Calculated properties

Within r²SCAN, Ho$_{5}$Re$_{2}$O$_{12}$ (C2/m) (remark: 4f levels left out; 4f moments left out) is found to have a first-order pressure coefficient of the electronic gap of -4.5 meV/GPa, a calculated derivative of the band gap with respect to ln V of 0.84 eV, a calculated direct-gap volume deformation potential a$_{V}$ of 0.82 eV, a d ln M/d ln V of 0.30 and a B of 187 GPa.

Within r²SCAN, Hf$_{2}$IrGa (P2$_{1}$/m) is found to have an ε$_{1}$ at 633 nm of 5.2 and an imaginary relative permittivity (2nk) at 633 nm of 19.